Task: estimate the r²SCAN result for the Zr-S pair (Zr on Cu's site and S on Cu's site) in Cu [Fm-3m] (108-site supercell, 4.57 Å apart, on lattice sites 4.37 Å apart, sharing 2 host neighbours).
Answer: relaxation volume difference ΔΩ_rel (pair minus sum of isolated defects) 0.4 Å³, largest shift in position of any host atom 0.12 angstrom, Bader charge on Zr 1.51 e, d_min(Zr-Cu) 2.62 angstrom, displacement of Zr from the ideal lattice site 0.03 angstrom and Bader charge on S -0.75 e

Q: What does r²SCAN give for the Al_Mo-H_i pair in molybdenum [Im-3m, cubic] (supercell of 108 sites, pair distance 2.83 Å, 2 shared host neighbours, H with 4 neighbouring Mo)?
A: The relaxation volume difference ΔΩ_rel (pair minus sum of isolated defects) is 0.0 Å³, the largest shift in position of any host atom is 0.08 angstrom, the Bader charge on Al is 1.04 e, the d_min(Al-Mo) is 2.75 angstrom, the displacement of Al from the ideal lattice site is 0.02 angstrom and the Bader charge on H is -0.53 e.

Task: estimate the r²SCAN result for the Al-P pair (Al on Ru's site and P on Ru's site) in Ru [P63/mmc] (96-site supercell, 2.90 Å apart, on lattice sites 2.65 Å apart, sharing 2 host neighbours).
Answer: relaxation volume difference ΔΩ_rel (pair minus sum of isolated defects) 0.3 Å³, largest shift in position of any host atom 0.04 angstrom, Bader charge on Al 1.98 e, d_min(Al-Ru) 2.65 angstrom, displacement of Al from the ideal lattice site 0.04 angstrom and Bader charge on P -0.37 e